r²SCAN + SOC run on AlNaSe2 (space group I4/mcm, tetragonal), hole transport finished: Seebeck coefficient at 300 K (doping 1e+18 per cm³) = 580 μV/K, Seebeck coefficient at 300 K (doping 1e+19 per cm³) = 386 μV/K, Seebeck coefficient at 300 K (doping 1e+20 per cm³) = 216 μV/K, Seebeck coefficient at 300 K (doping 1e+21 per cm³) = 78 μV/K